Computed values

We ran r2SCAN on the (151) surface of HoGeSi (Cmcm) and found that its E_vac − E_F is 3.52 eV.
When the Sc4S(01-12) surface (No. 166) is calculated with r2SCAN+rVV10, the E_vac − E_F is 3.16 eV.
When the Mo2RuB2(021) surface (No. 58) is calculated with r2SCAN, the E_vac − E_F is 4.23 eV.
When the (100) surface of Sc4O5 (I4/m) is calculated with r2SCAN, the E_vac − E_F is 2.79 eV.
We ran r2SCAN on the NiAuSn2(01-11) surface (No. 164) (treated as non-magnetic) and found that its E_vac − E_F is 4.55 eV.
We ran r2SCAN on the Hf3CuO(130) surface (No. 63) and found that its E_vac − E_F is 3.83 eV.
When the Heusler Rh2CuSn(110) surface (No. 225) is calculated with r2SCAN, the E_vac − E_F is 4.72 eV.
We ran r2SCAN on the B2 MgAg(211) surface (No. 221) and found that its E_vac − E_F is 3.68 eV.
We ran r2SCAN+rVV10 on the (151) surface of La2Ni2Ag (Cmmm) (no spin) and found that its E_vac − E_F is 2.87 eV.
When the YFeSi(001) surface (No. 129) is calculated with r2SCAN, the E_vac − E_F is 2.83 eV.
When the hexagonal vanadium disilicide(10-11) surface is calculated with r2SCAN, the E_vac − E_F is 4.72 eV. Experiment gives VSi2 (P6222) a work function of 3.2 eV (298 K).
We ran r2SCAN on the CePd2Sn3(201) surface (No. 57) and found that its E_vac − E_F is 4.05 eV.
When the SrPdGa3(111) surface (No. 63) is calculated with r2SCAN, the E_vac − E_F is 2.72 eV.
When the Ca2Ga3(011) surface (No. 71) is calculated with r2SCAN, the E_vac − E_F is 3.68 eV.
When the In5Bi3(114) surface (No. 140) is calculated with r2SCAN+rVV10, the E_vac − E_F is 4.23 eV.
When the Y2Si(001) surface (No. 63) is calculated with PBEsol, the E_vac − E_F is 3.37 eV.
When the Fe13Ge2(1-21) surface (No. 2) is calculated with r2SCAN, the E_vac − E_F is 4.69 eV.
We ran r2SCAN on the MnPd4(121) surface (No. 87) and found that its E_vac − E_F is 4.92 eV.
When the VTc(221) surface (No. 221) is calculated with r2SCAN, the E_vac − E_F is 4.14 eV.
When the V2AlN(10-10) surface (No. 194) is calculated with r2SCAN, the E_vac − E_F is 3.99 eV.
When the Mg4Hg3Sn(001) surface (No. 123) is calculated with r2SCAN, the E_vac − E_F is 4.39 eV.
When the (11-4) surface of FeCo4Ni8 (C2/m) is calculated with r2SCAN, the E_vac − E_F is 4.95 eV.
When the Sc2Co5GaB2(110) surface (No. 127) (treated as non-magnetic) is calculated with PBEsol, the E_vac − E_F is 4.12 eV.
When the BaPd2Au3(11-21) surface (No. 191) is calculated with r2SCAN, the E_vac − E_F is 3.95 eV.
We ran r2SCAN on the Li8In3(01-18) surface (No. 166) and found that its E_vac − E_F is 3.46 eV.
We ran r2SCAN on the Ti4NiBi2(110) surface (No. 140) (treated as non-magnetic) and found that its E_vac − E_F is 4.75 eV.
When the (110) surface of YRe2SiC (Cmcm) is calculated with r2SCAN+rVV10, the E_vac − E_F is 3.64 eV.
When the CeRh3B(111) surface (No. 221) is calculated with r2SCAN+rVV10, the E_vac − E_F is 4.25 eV.
We ran r2SCAN+rVV10 on the Sc5Pb3(11-22) surface (No. 193) and found that its E_vac − E_F is 3.73 eV.
When the Zr3InN(011) surface (No. 63) is calculated with r2SCAN, the E_vac − E_F is 3.63 eV.
We ran r2SCAN on the BaPd3In2(30-31) surface (No. 191) and found that its E_vac − E_F is 3.36 eV.
When the Zr3GeSi(021) surface (No. 65) is calculated with r2SCAN, the E_vac − E_F is 4.07 eV.